formula & space group & system & functional & remark & result \\
\hline
1T-HfS$_{2}$ & - & - & r2SCAN+rVV10 & - & wavenumber of the lowest-lying optical phonon at the Brillouin zone centre (negative if imaginary) 159.2 cm^-1 \\
ordered IrCl0.5Br2.5 & Amm2, No. 38 & - & PBE+D3(BJ) & - & volumetric mass density 6.205 g/cm3; average nearest-neighbour interatomic distance 2.459 Å; a-axis lattice constant 6.416 Å; b 10.94 Å; unit-cell edge length c 6.251 Å; mean bond length between the Ir site and its 6 nearest neighbours 2.484 Å \\
NbLi$_{3}$S$_{4}$ & P$\bar{4}$3m & +2.25% biaxial strain in the (001) plane & DFT-PBEsol & - & energy difference ΔE with respect to the unstrained lattice 2.189 meV atom⁻¹; mean biaxial stress (tension positive) 0.675 GPa \\
AlAg & R$\bar{3}$m & started as CuPt type & DFT (r2SCAN) & doubtful & mean Fermi speed 9.648 10⁵ m/s \\